Formula	Symmetry	Method	Curie point from linear-response theory [K]	experiment
orthorhombic Fe₂O₃	Imma	r2SCAN linear response, Monte Carlo	966	Fe2O3 (γ, inverse spinel, Fd-3m): Curie temperature 675 °C (powder)